bare Ru(0001) versus methylated amorphous SiO2 (a model of SiOCH), with 2.8 Si-CH3 and 1.4 OH per nm², initial uptake of tricarbonyl(trimethylenemethane)ruthenium after the inhibitor benzenethiol (100 Pa; a layer with a one-molecule gap in each cell wherever it stays), precursor at 10 Pa
functional: transition-state theory on rev-vdW-DF2//r2SCAN+rVV10 (no better than guessing on published processes)
remark: this method missed its lab check on sticking probabilities; first steps on ideal surfaces, not a film's selectivity; one patch of a glass that a learned potential made; the slab may have a lower form; this approach missed its lab check on selectivity; uptake on Ru(0001) may be too high; uptake on SiOCH may be too low
log10 uptake rate on Ru(0001) minus log10 uptake rate on SiOCH at 150 °C: 11.3